According to r²SCAN+rVV10, H4BrI3 (R3) has a density of 3.54 g/cm³ and an atomization energy per atom of 1.94 eV per atom.
According to r²SCAN, Y3Ir (Pnma) has a density of 7.02 g/cm³, a formation energy with respect to competing phases of 2 meV per atom, an atomization energy per atom of 5.47 eV per atom and a DOS at EF of 0.97 per eV per atom.
According to a learned potential, quasi-harmonic to first order, on a structure that the potential relaxed and DFT didn't, IrLuBC (P4/nmm) has a direction-averaged linear CTE at 300 K (MLIP) of 6.5 10⁻⁶/K, a mean linear thermal expansion coefficient from 300 to 1000 K predicted by a machine-learning potential of 7.4 10⁻⁶/K, a Grüneisen γ (300 K, ML potential) of 1.54, a thermal pressure coefficient at 300 K from a machine-learning potential of 3.96 MPa/K, a MLIP-predicted coefficient of thermal expansion αa at 300 K of 7.7 10⁻⁶/K and an αb (300 K, MLIP) of 7.7 10⁻⁶/K.
At the r²SCAN+rVV10 level, CaGeP2S6 (Pc) shows a density of 2.80 g/cm³, a formation energy with respect to competing phases of 30 meV per atom and an atomization energy per atom of 3.94 eV per atom.
At the r²SCAN+rVV10, from the optical spectrum level, hexagonal silver(I) oxide shows a Drude plasma frequency of 4.60 eV.
According to r²SCAN+rVV10, Cd9Te8Cl2 (C2) has an E_f of -0.61 eV per atom.
At the PBE0 level, TaScO3F2 (Pba2) shows a magnetic moment of 0.00 Bohr magnetons per atom.
At the GGA-PBEsol level, Pd2BaGe (Pmmn) shows a resistivity ρ at 300 K of 23.6 micro-ohm cm.
According to r²SCAN, BeAg3TeI3 (R3m) has an E_f of -0.28 eV per atom.
According to r²SCAN, LiTi3N4 (C2/m) has a density of 4.61 g/cm³ and a formation energy with respect to competing phases of -30 meV per atom.
According to r²SCAN, TaLiN2 (I41/amd) has a magnetic moment of 0.00 Bohr magnetons per atom.
At the HSE level, dysprosium metaborate (C2) (remark: 4f levels left out) shows a calculated band gap of 6.73 eV.
At the r²SCAN+rVV10 level, Sc2PCl2 (R-3m) shows a spectral width of the transparent region above the lowest plasmon frequency of 0.15 eV, a bandwidth of hyperbolic dispersion of 1.17 eV, a chroma C* of 16, a CIE L* of 58, a redness (a*) of -12 and a b* value of 10.
According to linear response in PBEsol, PbPt5Ge (P4/mmm) has an electron-phonon coupling constant of 0.09.
At the HSE level, bismuth oxyselenide (I4/mmm) shows a calculated smallest direct gap of 2.19 eV, a density of 9.55 g/cm³ and a formation energy with respect to competing phases of -29 meV per atom.
At the r²SCAN level, lithium aluminum bromide (I-4) shows an average volume per atom of 32.1 A^3/atom.